Computed values

We ran DFT (PBE) on Cu2ZnGeTe4 in I-42m (+2% biaxial strain in the (100) plane) and found that its energy relative to the unstrained cell is 4.167 meV/atom and its mean in-plane stress, positive in tension is 1.190 GPa.
When CuGeInSe$_4$ in I$\bar{4}$ (-1% biaxial strain parallel to (001)) is calculated with AM05, the energy relative to the unstrained cell is 0.583 meV/atom and the mean in-plane stress, positive in tension is -0.356 GPa.